## NpTh2Sr3N6 (space group C2/m)
r²SCAN results
site moments (Np): 2.70 μB

## SrCrN2 (space group P21/c)
r²SCAN results
bulk modulus: 92 GPa

## BaSr2Al5 (space group P63/mmc)
r²SCAN results
mean Bader basin volume (Ba): 30.9 Å³
mean Bader basin volume (Sr): 20.9 Å³
mean Bader basin volume (Al): 29.1 Å³

## VTi4N (space group Cmc2_1)
r²SCAN results
magnetisation: 0.15 T
spin polarisation at Fermi level: -7 %

## Ni3Fe2SbP6O24 (space group R3)
HSE results
sizes of the largest moments within atomic spheres (Fe): 4.15 μB
sizes of the largest moments within atomic spheres (Ni): 1.71 μB

## In3ZnHf5 (space group P6_3/mcm)
r²SCAN results
mean Bader charge (Hf): 1.06 e
mean Bader charge (Zn): -1.10 e
mean Bader charge (In): -1.40 e

## MnFeNi6 (space group P4/mmm)
r²SCAN results
field gradient Vzz (Mn): 0.08 ×10²¹ V/m²
field gradient's asymmetry (Mn): 0.00
quadrupole coupling size (Mn): 0.667 MHz
highest NQR line (Mn): 0.200 MHz
field gradient Vzz (Fe): 0.03 ×10²¹ V/m²

## Sc2CoZn3 (space group R-3m)
r²SCAN results
volume: 15.8 Å³/atom

## PtCo5 (space group Cm)
r²SCAN results
sizes of spin moments (with spin-orbit coupling, Co): 1.99 μB
sizes of spin moments (with spin-orbit coupling, Pt): 0.41 μB
net spin moment (with spin-orbit coupling): 9.63 μB per formula unit

## PdAg4F5 (space group I4/m)
r²SCAN results
elastic constant (C11): 72.1 GPa
elastic constant (C12): 46.8 GPa
elastic constant (C13): 77.2 GPa
elastic constant (C33): 150 GPa
elastic constant (C44): 20.6 GPa
elastic constant (C66): 16.1 GPa

## Ba2AgB2O6 (space group C2/m)
r2SCAN shifted to the HSE06 gap results
onset of direct absorption at 10 per μm: 2.05 eV
efficiency of an ideal solar cell 0.5 μm thick by direct absorption: 20.4 %

## CaIn6 (space group P4/nbm)
r²SCAN results
absorption of a small sphere in water (400 to 700 nm): 9.1 μm²/μm³
absorption of a small sphere in water (700 to 1350 nm): 3.0 μm²/μm³

## CoMg2Sc3 (space group Cmmm)
r²SCAN results
states at the Fermi level per eV per atom of its element (Sc 3d): 1.30
states at the Fermi level per eV per atom of its element (Co 3d): 0.35

## CdBaAsI (space group R-3m)
r2SCAN+rVV10 results
electron effective mass: 0.17 m_e

## Rb4LiAg3F12 (space group Im-3m)
r2SCAN shifted to the HSE06 gap results
refractive index at long wavelengths: 2.73
electronic permittivity: 7.48
onset of direct absorption at 1 per μm: 1.25 eV
calculated onset above band gap: 0.16 eV
onset of direct absorption at 10 per μm: 1.35 eV
direct absorption at 589 nm: 61 per μm

## CuNiSrSi (space group R3m)
r²SCAN results
nearest neighbours (Ni–Si): 2.35 Å
nearest neighbours (Cu–Si): 2.40 Å
nearest neighbours (Sr–Ni): 2.99 Å